SrF [No. 129] / phonons alone in r²SCAN, at 300 K / mean free path of conduction electrons at room temperature with the r2SCAN meta-GGA 38.0 nm
LiBeGe [No. 129] / phonons alone in r²SCAN, at 300 K / mean free path of conduction electrons at room temperature with the r2SCAN meta-GGA 5.6 nm
TiAl3-type Pd3In [I4/mmm] / phonons alone in r²SCAN, at 300 K / mean free path of conduction electrons at room temperature with the r2SCAN meta-GGA 26.5 nm
cubic ReO$_{3}$ / phonons alone in r²SCAN, at 300 K / mean free path of conduction electrons at room temperature with the r2SCAN meta-GGA 22.9 nm
SrCaN [R3m] / phonons alone in r²SCAN, at 300 K / mean free path of conduction electrons at room temperature with the r2SCAN meta-GGA 36.4 nm
Sc$_{2}$TiB$_{4}$H$_{2}$ [No. 166] / phonons alone in r²SCAN, at 300 K / mean free path of conduction electrons at room temperature with the r2SCAN meta-GGA 7.9 nm
PdAu$_{2}$Hg [No. 123] / phonons alone in r²SCAN, at 300 K / mean free path of conduction electrons at room temperature with the r2SCAN meta-GGA 27.5 nm
BaPtGe$_{3}$ [No. 107] / phonons alone in r²SCAN, at 300 K / mean free path of conduction electrons at room temperature with the r2SCAN meta-GGA 9.2 nm
YbNi$_{2}$B$_{2}$C [No. 139] / phonons alone in r²SCAN, at 300 K / mean free path of conduction electrons at room temperature with the r2SCAN meta-GGA 11.8 nm
ThOs$_{2}$Si$_{2}$ [No. 139] / phonons alone in r²SCAN, at 300 K / mean free path of conduction electrons at room temperature with the r2SCAN meta-GGA 7.0 nm
δ′-Ti2N [I41/amd] / phonons alone in r²SCAN, at 300 K / mean free path of conduction electrons at room temperature with the r2SCAN meta-GGA 5.3 nm
Pt$_{2}$TlSb [No. 187] / phonons alone in r²SCAN, at 300 K / mean free path of conduction electrons at room temperature with the r2SCAN meta-GGA 9.6 nm
rock-salt SnAs / phonons alone in r²SCAN, at 300 K / mean free path of conduction electrons at room temperature with the r2SCAN meta-GGA 10.4 nm
Nb3Re [Fm-3m] / phonons alone in r²SCAN, at 300 K / mean free path of conduction electrons at room temperature with the r2SCAN meta-GGA 11.1 nm
Li$_{7}$MgB$_{7}$ [No. 187] / phonons alone in r²SCAN, at 300 K / mean free path of conduction electrons at room temperature with the r2SCAN meta-GGA 17.8 nm
Li2LaSn [Fm-3m] / phonons alone in r²SCAN, at 300 K / mean free path of conduction electrons at room temperature with the r2SCAN meta-GGA 6.1 nm